Q: What does r²SCAN molecular dynamics give for the recoil ejection of Cl from the surface of H-passivated Si(111) (initially one H per top-layer Si) with HCl added at a coverage of 2.6 nm⁻² (kick along the outward normal to the Cl atom, which has 1 Cl-Si bond to the surface and is outermost, 1.15 nm² cell at 0 K, one trajectory after a recoil of 3.997 eV, the departing fragment being the kicked atoms with any ligands that hung on them, less any that have broken away)?
A: The magnetic moment within the departing fragment's atomic spheres (at 281.07 fs) is 0.10 μB.

Q: What does r²SCAN molecular dynamics give for the recoil ejection of GaCl from the surface of rearranged form of bare β-Ga2O3(010), then modified (O replaced by 2 Cl: 0.7 per nm²) (GaCl (bridging ligands included) given a 10.31 eV kick normal to and out of the surface, 3 Ga-O and 1 Cl-Ga bonds to the surface, Ga lying 0.93 Å below the top atom, 1.37 nm² lateral cell, 0 K, one MD run, desorbing fragment = kicked atoms with retained ligands, minus any fragments that broke loose)?
A: The magnetic moment within the departing fragment's atomic spheres (at 148.15 fs) is 0.00 μB and the magnetic moment within the departing fragment's atomic spheres (at 193.15 fs) is 0.00 μB.

Q: What does r²SCAN molecular dynamics give for the recoil ejection of HfF from the surface of rearranged form of bare monoclinic HfO2(001), then modified (O replaced by 2 F: 5.7 per nm²) (kick along the outward normal to the group HfF as a whole, which has 3 Hf-O and 3 Hf-F bonds to the surface and whose Hf lies 1.69 Å below the highest atom, 1.06 nm² cell at 0 K, one trajectory after a recoil of 12.41 eV, the departing fragment being the kicked atoms with any ligands that hung on them, less any that have broken away) (remark: may be off, as the trajectory didn't conserve energy well)?
A: The magnetic moment within the departing fragment's atomic spheres (at 15.74 fs) is 0.00 μB, the magnetic moment within the departing fragment's atomic spheres (at 32.63 fs) is 0.00 μB, the magnetic moment within the departing fragment's atomic spheres (at 49.09 fs) is 0.00 μB, the magnetic moment within the departing fragment's atomic spheres (at 69.67 fs) is 0.00 μB, the magnetic moment within the departing fragment's atomic spheres (at 99.67 fs) is 0.00 μB and the magnetic moment within the departing fragment's atomic spheres (at 138.33 fs) is 0.00 μB.